Computed values

- GaCs3Te3 (No. 12): r2SCAN+rVV10 shifted to the HSE06 gap n(0) 2.15, optical dielectric constant 4.61, index of refraction n for 589 nm light 2.30, birefringence Δn at long wavelengths 0.119, optical anisotropy Δn (589 nm) 0.161, threshold energy for direct absorption of 1 per micrometer 2.78 eV
- KH4F5 (No. 88): r2SCAN shifted to the HSE06 gap n(0) 1.29, optical dielectric constant 1.67, index of refraction n for 589 nm light 1.30, birefringence Δn at long wavelengths 0.005, optical anisotropy Δn (589 nm) 0.005, reciprocal dispersive power 130
- TbGdO2Se (No. 156): r2SCAN shifted to the HSE06 gap n(0) 2.25, optical dielectric constant 5.08, index of refraction n for 589 nm light 2.33, birefringence Δn at long wavelengths 0.038, optical anisotropy Δn (589 nm) 0.040, reciprocal dispersive power 24
- MgNiPdO4 (Imma): r2SCAN+U shifted to the HSE06 gap n(0) 2.35, optical dielectric constant 5.52, index of refraction n for 589 nm light 2.55, birefringence Δn at long wavelengths 0.168, optical anisotropy Δn (589 nm) 0.218, threshold energy for direct absorption of 1 per micrometer 2.14 eV